Computed values

Formula, System, Functional, Remark, Transition-state energy relative to the separated reactants [eV], E_a from the adsorbed state [eV], "ΔE_TS, inhibited minus uninhibited surface, each at its best site [eV]"
amorphous Al2O3 with 7.2 OH/nm², "reaction O-H* + MoCl5 → O-MoCl4* + HCl at a full inhibitor layer of pivalic acid (bound by tBuCOOH + OH* → C5H9O2* + H2O; 3.6 per nm²), less one molecule per cell,, surface cell area 1.11 nm²", HSE06-D3(BJ)//r2SCAN+rVV10, "not checked against measurements; from a constrained structure, not a true saddle; one patch of a glass that a learned potential made; the slab has a lower form; the true top may be higher", 0.18, 1.13, 1.63